Computed values

compound & symmetry & case & method & result \\
\hline
rhombohedral SrFe2TiO6 & R32 & - & PBEsol & electronic density of states near the Fermi level (within about 0.2 eV) 0.438 states/eV per atom; near-E_F spin polarization -71.47 %; maximum local spin moment 2.589 μB \\
rhombohedral KRbCr2O3 & R-3m & at 3 GPa & PBEsol+U & electronic density of states near the Fermi level (within about 0.2 eV) 0.420 states/eV per atom; near-E_F spin polarization 68.37 %; maximum local spin moment 3.368 μB \\
monoclinic Y3Sc2Al3N8 & Cm & - & PBEsol & volume per atom 12.1 Å³ per atom \\
tetragonal Ge2Si & I-4m2 & (110) biaxial strain, ε = -2% & GFN1-xTB (tight binding) & lowest zone-center optical phonon frequency (negative if imaginary) 65.21 cm^-1 \\
rhombohedral TaVC2 & R-3m & - & PBEsol & formation energy from the elements -0.57 eV per atom \\
orthorhombic FeCoMnNi & Pmmm & same cell size and shape as FeCoPtNi & PBE & electronic density of states near the Fermi level (within about 0.2 eV) 1.622 states/eV per atom; near-E_F spin polarization -13.54 %; maximum local spin moment 2.760 μB \\
HfGeSi2O8 & Pmmm & +1.2% uniaxial strain along [100] & HSE06@PBE & calculated band gap 3.47 eV \\
tetragonal NiCu2Zn & P4/mmm & (001) biaxial strain, ε = +1% & PET-MAD-S 1.6 (machine-learned potential) & strain energy per atom 1.364 meV atom⁻¹; average in-plane stress (σ_xx + σ_yy)/2 (tensile > 0) 1.807 GPa \\
Au2PbS3 & Cc & on the lattice of Au2SnS3 & PBE & mean nearest-neighbour (NN) spacing 2.377 Å; avg. NN distance at the Pb site (4 neighbors) 2.582 Å \\
rhombohedral Cs2AgV3F12 & R-3m & - & PBE+U & volume per atom 17.7 Å³ per atom \\
WTe2 & - & ultrathin sheet & SCAN & calculated direct band gap 1.218 eV \\
orthorhombic Ag2S & Cmcm & (100) biaxial strain, ε = +2.4% & PBEsol & maximum first-shell Ag–neighbour separation r_max 2.618 Å; strain perpendicular to the (100) plane -1.700 % \\